Computed values

With LAK on r2SCAN geometries, we obtain for an O atom (bonded to 2 In and 1 Ga at 1.91 to 2.15 Å) (the higher in coupling of 2 such) in amorphous In-Ga oxide (In:Ga = 1:2) (defect-free, quenched sample 3) (remark: such values missed their lab check; a learned potential made the glass) a quadrupole coupling C_Q of ¹⁷O of 4.42 MHz.

Calculations on an O atom (bonded to 3 Ga; 2.83 Å from the defect) at an O vacancy (charge 0; the missing O was bonded to 2 Ga and 1 Zn; nearest metals Zn at 1.5 Å, Ga at 1.6 Å, Ga at 1.8 Å, Ga at 3.1 Å and Ga at 3.3 Å) in amorphous oxide of Ga and Zn in the atomic ratio 2:1 with r²SCAN (remark: not checked against measurements; a learned potential made the glass; with the core hole its sign may differ) yield an initial-state O 1s binding-energy shift (relative to its element's mean in the defect-free film) of 0.07 eV and an initial-state O 1s binding-energy shift (relative to the same atom without the defect) of -0.28 eV.

Calculations on an α-In2Se3-type In2SSe2 monolayer ordered Se-In-S-In-Se upward (in a form with sixfold metals and the middle anion off-centre, on its own relaxed lattice) with GGA-PBEsol (remark: not checked against measurements) yield an energy relative to the polar form of 22.67 meV per 5-atom cell.

With HSE06, we obtain for a hafnium–magnesium defect pair (Hf_{Si}–Mg_{Si}) in alpha-quartz silica (charge -1, spin 1/2, about C1 symmetry, nucleus: O with 1 Hf at 2.01 Å and 1 Mg at 2.03 Å, with the most spin) (remark: HSE06, which gave the structure, may spread the hole too far) a principal ¹⁷O hyperfine value (smallest in size) of 72.1 MHz, a principal ¹⁷O hyperfine value (middle in size) of 73.7 MHz, a principal ¹⁷O hyperfine value (largest in size) of -275 MHz and a core-polarization part of the isotropic ¹⁷O hyperfine coupling of 98.9 MHz.

With r2SCAN+rVV10, we obtain for a C atom (in C3H7AlO; bonded to 3 H and C; one of 2 alike) of the adsorbed product of the step O-H* + O-AlMe(OiPr)* → (O)2Al(OiPr)* + CH4 (earlier: AlMe2(OiPr) monomer binds at O-H and loses Me as CH4) on hydroxylated hexagonal La2O3(0001), with 10.0 OH per nm² (coverage 0.83 per nm²) (remark: one of several forms of this termination; the surface is metastable, as it has a lower form; the product may have lower forms) a shortest bond length C-H of 1.09 Å, a longest bond length C-H of 1.10 Å, a bond length C-C of 1.52 Å and a height above the adsorbate-free surface's top heavy atom of 3.0 Å.

With r²SCAN, we obtain for a Zn atom (bonded to 4 O; 3.55 Å from the defect) at an O vacancy holding one H (charge -1; as H on metal; the missing O was bonded to 1 In, 1 Ga and 2 Zn; nearest metals Ga at 1.7 Å, Zn at 1.9 Å, Zn at 1.9 Å, In at 2.6 Å and Ga at 3.2 Å) in amorphous multicomponent oxide with In, Ga and Zn cations in a mole ratio of 4:2:3 (remark: not checked against measurements; a learned potential made the glass; metals trap two of the electrons, and in HSE06 such forms are almost never as stable as charge +1; without the cell's charged background, about 0.2 eV higher per unit of positive charge; with the core hole its sign may differ) an initial-state Zn 1s binding-energy shift (relative to its element's mean in the defect-free film) of 0.22 eV and an initial-state Zn 1s binding-energy shift (relative to the same atom without the defect) of -0.09 eV.

Calculations on the reaction O-H* + O-Sn(iPr)(NMe2)2* → (O)2Sn(iPr)(NMe2)* + HNMe2 (later ligand exchange; following O-H* + Sn(iPr)(NMe2)3 → O-Sn(iPr)(NMe2)2* + HNMe2; the grafted Sn is bonded to one O of the surface) on hydroxylated rutile SnO2(110), with 4.7 terminal OH and 4.7 bridging OH per nm² (1.29 nm² cell) with HSE06-D3(BJ)//r2SCAN+rVV10 (remark: not checked against measurements; sensitive to the slab's thickness) yield a reaction energy (to the separated products) of 0.26 eV, a reaction energy (to the adsorbed products, before desorption) of -0.63 eV and a desorption energy of the gaseous product of 0.90 eV.

Calculations on Y-substituted InGaZnO4 (R3m, 11.1% of the Zn sublattice, 1.4×10²¹ cm⁻³) (crystal with separate Ga and Zn layers, neutral dopants in a periodic supercell, undoped r2SCAN lattice parameters, without SOC) with HSE06 on r2SCAN geometries (remark: not checked against measurements) yield a Fermi level above the conduction band edge (undoped host with as many electrons in rigid bands) of 1.329 eV and a density of states at the Fermi level (undoped host with as many electrons in rigid bands) of 2e+21 per eV per cm³.

Calculations on the reaction Ge-Se + HCl → Ge-Cl + H-Se of one molecule with one Ge-Se bond in a-GeSe (site-averaged over 3 representative bonds) with r2SCAN on r2SCAN+rVV10 geometries (remark: the same calculation in r2SCAN+rVV10 missed its lab check on reaction energies; a learned potential made the glass; many such bonds gave no path; at some sites the attacked bond doesn't fully break) yield a reaction energy (from the free gas and the empty glass, negative if favourable) of 1.12 eV.

Calculations on SiH2I2 on the Sc/Si-terminated ScSi(010) surface (c < a < b setting) with RPBE//rev-vdW-DF2 (remark: the same calculation in rev-vdW-DF2 missed its lab check; an adsorbate has partly split; some starts fell apart, so it may be short-lived) yield an adsorption energy (negative if bound) of -2.25 eV and a formation energy (against HI(g), SiH4(g) and H2(g)) of -3.48 eV.

Calculations on the reaction cyclo[C(O)CCHCHCHCCHCH]* → CHCHCCHCHCHCCO* on Rh(100) with rev-vdW-DF2 (remark: this method missed its lab check) yield an activation barrier from the adsorbed reactant of 0.80 eV.

With r2SCAN+rVV10, we obtain for a shorted metal-ferroelectric-metal structure of Pca2_1 Hf0.5Zr0.5O2(001) with Ta-terminated TaC(111) as top and bottom electrodes (8 cation planes thick, ordered alloy, rock-salt TaC strained to fit the film, abrupt single-domain model, polarization counted from cubic fluorite, polarized from bottom to top, with one O moved from the film's outermost layer into the electrode at the top interface, one per 79 Å², neutral cell) (remark: not checked against measurements; an electrode reconstructed; the defect may be spread over several sites) a distance from the moved O to the nearest C (after relaxation) of 2.94 Å.

With LAK on r2SCAN geometries, we obtain for an O atom (neighbours Ga at 1.89 Å (which has 3 O), Zn at 1.92 Å (4 O), Zn at 2.05 Å (4 O), Ga at 2.29 Å (5 O); 2.84 Å from the defect) at an O vacancy holding one H (charge 0; as H on metal; the missing O was bonded to 3 Ga; nearest metals Ga at 1.9 Å, Ga at 2.0 Å, Ga at 2.4 Å, Zn at 2.9 Å and Zn at 3.4 Å) in amorphous oxide of Ga and Zn in the atomic ratio 1:1 (remark: a learned potential made the glass; it may ionize in a larger cell; this form is never the stable one in HSE06) a net s spin on the atom (in its PAW sphere) of 0.005 electrons and a net p spin on the atom (in its PAW sphere) of 0.036 electrons.

With r2SCAN ΔSCF on r2SCAN+rVV10 geometries, we obtain for a Cl atom (bonded to Si; accepting an H bond from O; one of 2 alike) of intact adsorbed Si2Cl6 on amorphous HfO2 with 6.7 OH groups/nm² (θ = 0.84 nm⁻²) (remark: its lab check passed, but had no case like this; one small patch, and a learned potential made the glass; at best metastable, as a reacted form is lower) a core-level Cl 2p3/2 binding energy (from the vacuum level of the adsorbate-free surface, calibrated to one measured line) of 202.67 eV.

With r2SCAN+rVV10 + harmonic transition-state theory on rescaled r2SCAN geometries and vibrations, we obtain for interstitial carbon (C_{i}) diffusion in hexagonal tantalum disilicide (space group P6_222, No. 180) (∥ [001], fastest axis) (remark: not checked against measurements; most of the impurity would be trapped at vacancies, so a measured diffusivity would be lower) a log10 of the diffusivity in m²/s (100 °C) of -16.5, a log10 of the diffusivity in m²/s (400 °C) of -11.7, a log10 of the diffusivity in m²/s (800 °C) of -9.5, an activation energy of diffusion (Arrhenius slope at 400 °C) of 0.79 eV and a log10 of the diffusion prefactor D0 in m²/s (400 °C) of -5.8.

Calculations on a gallium–nitrogen defect pair (Ga_{Hf}–N_{O}) in HZO (space group Pc, No. 7) (polar orthorhombic phase, Hf and Zr in alternate (001) planes, charge +1, spin 1/2, on the O site with 2 Hf and 1 Zr at a mean 2.11 Å, about C1 symmetry, nucleus: Hf with 7 O at 2.08 to 2.30 Å, 3.07 Å from the atom with the most spin) with r2SCAN on HSE06 geometries (remark: the isotropic part lacks core polarization) yield an isotropic ¹⁷⁷Hf hyperfine coupling a of 23.3 MHz and an axial ¹⁷⁷Hf hyperfine coupling b (A∥ = a + 2b) of 2.11 MHz.

With DD-r2SCAN, we obtain for a phosphorus-for-nitrogen substitution (P_{N}) in wurtzite aluminum nitride (total spin moment of 0 μB in the +4 charge state and 1 μB in the +3 charge state) (remark: it has rearranged away from the named sites; the same atoms are lower as another defect; a lower electronic state was found; an unsure charge correction; such values missed their lab check) a relaxation energy (charge +4, from the geometry of charge +3) of 1.40 eV and a relaxation energy (charge +3, from the geometry of charge +4) of 2.77 eV.

With harmonic transition-state theory on optB88-vdW//rev-vdW-DF2, we obtain for the bond-breaking step N2H4* → NH2NH* + H* on chlorine-precovered ruthenium (0001), 5.9 Cl nm⁻² (surface cell area 1.02 nm²) (remark: the same calculation in rev-vdW-DF2 missed its lab check on clean surfaces' barriers; any barrier to entering the layer is left out) a log10 of the reaction probability per collision from the gas (300 °C, if the layer doesn't block it) of 0.0.

Calculations on the polar Pca2₁ phase of HfO2 with 6.25 cat.% La and compensating vacancies on 1.56% of O sites ((001) film biaxially strained by +2%, one Hf30La2O63 SQS, P reversal in 32 f.u., lowest path found, path unconstrained) with HSE06 on r2SCAN+rVV10 geometries yield a computed band gap (at the transition state) of 5.23 eV.

Calculations on an iron interstitial (Fe_{i}) in alpha-alumina (uncharged, 2 unpaired e⁻) with PBEsol (partly with r2SCAN force constants) + T-matrix (remark: not checked against measurements; leaves out scattering by the defect's spin or reorientation) yield a lowest resonant phonon-scattering frequency (sharp or broad, from the scattering phase shifts) of 2.9 THz.

With r2SCAN-D4/SMD//B3LYP-D4 with no outer waters, we obtain for the aqueous speciation reaction [Pt(OH)4(H2O)2] + C2H3N3 = [Pt(C2H3N3)(OH)4(H2O)] + H2O (ligand, in any protonation state: 1,2,4-triazole) (remark: not checked against measurements, and ωB97M-V/SMD's mean absolute error on binding constants is 9.3 log units) a log10 of the equilibrium constant at 25 °C of 7.8.

With HSE06 ΔSCF on r2SCAN geometries, we obtain for an In atom (with a share of the trapped electrons; neighbours O at 2.06, 2.09 and 2.13 Å; nearest metal Zn at 2.72 Å; 1.82 Å from the defect) at an O vacancy holding one H (charge -1; as H on metal; the missing O was bonded to 1 In and 2 Zn; nearest metals Zn at 1.6 Å, Zn at 1.8 Å, In at 1.8 Å, Zn at 2.8 Å and In at 2.9 Å) in amorphous multicomponent oxide with In, Ga and Zn cations in a mole ratio of 1:1:4 (remark: not checked against measurements; a learned potential made the glass; metals trap two of the electrons, and in HSE06 such forms are almost never as stable as charge +1; without the cell's charged background, about 0.2 eV higher per unit of positive charge) a core-level In 3d binding-energy shift (relative to its element's mean in the defect-free film) of -0.56 eV.

Calculations on a Ga atom (bonded to 4 O; 3.55 Å from the defect) at an O vacancy holding one H (charge -1; as H on metal; the missing O was bonded to 2 Ga and 1 Zn; nearest metals Ga at 1.5 Å, Ga at 1.5 Å, Zn at 2.0 Å, Zn at 3.8 Å and In at 3.8 Å) in amorphous InGaZnO4 with r²SCAN (remark: not checked against measurements; a learned potential made the glass; metals trap two of the electrons, and in HSE06 such forms are almost never as stable as charge +1; without the cell's charged background, about 0.2 eV higher per unit of positive charge; with the core hole its sign may differ) yield an initial-state Ga 1s binding-energy shift (relative to its element's mean in the defect-free film) of 0.30 eV and an initial-state Ga 1s binding-energy shift (relative to the same atom without the defect) of -0.04 eV.

Calculations on H2_ads → 2 H_ads on Mo(321) (N(CH3)2 precoverage = 3.6 nm⁻²) (surface cell area 1.11 nm²) with RPBE//rev-vdW-DF2 (remark: an adsorbed state may be short-lived; it may split as it lands) yield an activation barrier from the adsorbed reactant of 0.05 eV.

Calculations on a C atom (bonded to H, 2 C and Ru; C-C 1.42 to 1.44 Å, C-Ru 2.20 Å; one of 4 alike) of intact adsorbed Ru(EtCp)2 on bare Ge(100) p(2×2) surface with tilted dimers (θ = 0.78 nm⁻²) with r2SCAN ΔSCF on r2SCAN+rVV10 geometries (remark: not checked against measurements; partly dissociated, with a bond stretched by over 18%) yield a core-level C 1s binding-energy shift (relative to C bonded to H, 2 C and Ru in gaseous Ru(EtCp)2, a mean over 4 such atoms) of 0.10 eV, an initial-state part of the C 1s shift (relative to C bonded to H, 2 C and Ru in gaseous Ru(EtCp)2, a mean over 4 such atoms) of 1.85 eV and a final-state (screening) part of the C 1s shift (relative to C bonded to H, 2 C and Ru in gaseous Ru(EtCp)2, a mean over 4 such atoms) of -1.75 eV.

With rev-vdW-DF2, we obtain for an ordered monolayer of the carboxylic acid C19H38O2 (R-COOH → RCOO* + H*, R = octadecyl, H* on a surface anion) on bare Ga2O3(010) in its β phase (4.37 molecules/nm², 3 per cell) (remark: not checked against measurements; the uncoated surface has a lower, rebuilt form) a reaction energy per molecule (from the uncoated surface and the gas, negative if favourable) of -3.79 eV and a reaction energy per area (from the uncoated surface and the gas, negative if favourable) of -16.5 eV/nm².

With r2SCAN + one-dimensional multiphonon theory with HSE06 coupling, we obtain for interstitial N in zinc-blende GaAs (space group F-43m) (net spin 0 μB at charge +1 and 1 μB at charge 0, in a metastable form at charge +1) (remark: one charge would lose its carrier to a band; such values missed their lab check badly, and real capture can be far faster) a direct multiphonon capture cross-section at 300 K (hole capture at charge 0) of 2.8e-17 cm².

With r²SCAN, we obtain for a Ga atom (with a share of the trapped electrons; neighbours O at 1.89, 1.90 and 1.93 Å; nearest metal Ga at 2.56 Å; 1.77 Å from the defect) at an O vacancy (charge 0; the missing O was bonded to 3 Ga; nearest metals Ga at 1.5 Å, Ga at 1.8 Å, Ga at 2.4 Å, Ga at 2.9 Å and In at 3.6 Å) in amorphous In-Ga oxide (In:Ga = 1:5) (remark: not checked against measurements; a learned potential made the glass; with the core hole its sign may differ) an initial-state Ga 1s binding-energy shift (relative to its element's mean in the defect-free film) of -0.24 eV and an initial-state Ga 1s binding-energy shift (relative to the same atom without the defect) of -0.13 eV.

With PBEsol on r2SCAN geometries, we obtain for vacancy-mediated iron diffusion in cubic zirconium carbide (space group Fm-3m, No. 225) (on the Zr sublattice, in a pair with one Zr vacancy) (remark: the same calculation in r2SCAN missed its lab check; a lower path may be missing) an activation energy of diffusion at a fixed vacancy concentration of 2.31 eV.

Calculations on an O atom (bonded to 2 In and 2 Zn; 3.47 Å from the defect) at an O vacancy holding one H (charge +1; as H on metal; the missing O was bonded to 1 In and 3 Zn; nearest metals Zn at 1.9 Å, Zn at 1.9 Å, In at 2.4 Å, Zn at 2.8 Å and In at 3.0 Å) in amorphous oxide of In and Zn in the atomic ratio 1:2 with HSE06 on r2SCAN geometries (remark: such values missed their lab check; a learned potential made the glass; includes a lasting rearrangement of the glass) yield a quadrupole coupling C_Q of ¹⁷O of 2.28 MHz.

With HSE06 on r2SCAN geometries, we obtain for an O atom (bonded to 3 In and 1 Zn; 2.94 Å from the defect) at interstitial H (charge -1; as H on metal; nearest metals In at 1.8 Å, In at 2.1 Å, Ga at 2.7 Å, Ga at 2.8 Å and In at 3.2 Å) in amorphous multicomponent oxide with In, Ga and Zn cations in a mole ratio of 2:3:1 (remark: such values missed their lab check; a learned potential made the glass; the structure isn't a minimum in HSE06; usually not the lowest form at this charge; includes a lasting rearrangement of the glass) a quadrupole coupling C_Q of ¹⁷O of -2.95 MHz.

Calculations on Ni(iPr-dad) adsorbed on Ni/Si-terminated NiSi(010) (axes b < a < c) (iPr-dad: 1,4-diisopropyl-1,4-diazabutadiene) with optB88-vdW//rev-vdW-DF2 (remark: the same calculation in rev-vdW-DF2 missed its lab check; the surface itself rearranges) yield a formation energy (against Ni(s), CH4(g), NH3(g) and H2(g)) of 4.72 eV.